According to WC, ZrWN2 in P-3m1 has a density of electronic states g(E) within roughly 0.2 eV on either side of the Fermi level of 0.291 states/eV per atom.
According to GGA-PBE, TaTiSiGe in Pmm2 has a density of electronic states g(E) within roughly 0.2 eV on either side of the Fermi level of 0.556 states/eV per atom and an average electron speed at the Fermi level of 4.963 10⁵ m/s.
At the PBE+D3(BJ) level, Bi3SbSeTe5 in Pm (-0.8% strain applied along the [100] axis) shows a calculated bandgap energy of 0.25 eV.
According to SevenNet-l3i5 (machine-learned potential), WCoNi2Si8 in P2/m has an arithmetic mean of the Voigt and Reuss shear moduli of 27.86 GPa, an E_Hill of 78.51 GPa, a Poisson's ratio (Voigt–Reuss–Hill average) of 0.409, an aggregate compressional wave velocity V_P of 5.581 km s⁻¹, a speed of sound (shear waves, polycrystal) of 2.190 km s⁻¹ and a θ_D from the mean sound velocity of 307.1 K.
At the r²SCAN level, CsCl-type TiRu ((110) in-plane biaxial strain of +0.8%) (remark: without LO-TO splitting) shows a highest optical phonon frequency at Γ of 227 cm-1.
According to HSE06@PBE, In2AlGaO6 in R3 (+2% biaxial strain in the (0001) plane, other dimensions held) has a calculated minimum direct band gap of 3.464 eV.
According to GGA-PBE, Ba2TiTaO6 in P4/mmm (-3% (001) biaxial strain, out-of-plane dimension fixed) has a density of electronic states g(E) within roughly 0.2 eV on either side of the Fermi level of 0.207 states/eV per atom, a strain energy E_s of 34.87 meV/atom and an average in-plane stress (σ_xx + σ_yy)/2 (tensile > 0) of -14.96 GPa.
According to LDA, scandium monoselenide in P-3m1 ((0001) in-plane biaxial strain of +2%) has a density of electronic states g(E) within roughly 0.4 eV on either side of the Fermi level of 0.474 states/eV per atom.
At the r²SCAN level, InAl2As2Sb in Imm2 (-1% strain applied along the [001] axis) shows a cell volume per atom of 26.6 Å3/atom.
According to GGA-PBEsol, Mg14CuMnO16 in P4/mmm has a density of electronic states g(E) within roughly 0.4 eV on either side of the Fermi level of 0.092 states/eV per atom, a DOS spin polarization near E_F of 81.79 % and a maximum site-projected spin moment of 4.048 Bohr magnetons.
According to GGA-PBEsol, PbHfO3 in P4mm (on the lattice of PbTiO3) has a wavenumber of the lowest-lying optical phonon at the Brillouin zone centre (negative if imaginary) of 60.69 cm-1.
According to GGA-PBEsol, La2IrIn8 in P4/mmm (+1.2% biaxial strain in the (001) plane) has a density of electronic states g(E) within roughly 0.4 eV on either side of the Fermi level of 0.412 states/eV per atom, a strain energy E_s of 2.487 meV/atom and an average in-plane stress (σ_xx + σ_yy)/2 (tensile > 0) of 1.537 GPa.